First-principles data

Calculations on Mg₄ZnCdSe₆ (space group No. 1) with PBEsol+D3 yield a reciprocal of the direction-averaged inverse hole effective mass of 0.383 m0.
With GGA-PBEsol, we obtain for NaAlTe₂ (space group No. 166) (remark: doubtful: the gap is so narrow that the bands may be inverted) a reciprocal of the direction-averaged inverse hole effective mass of 0.376 m0.
With r²SCAN, we obtain for CaCdAg₄S₄ (space group No. 12) (remark: doubtful) a reciprocal of the direction-averaged inverse hole effective mass of 0.687 m0.
Calculations on Ba₃BeN₂Se (space group No. 123) with LAK yield a reciprocal of the direction-averaged inverse hole effective mass of 0.870 m0.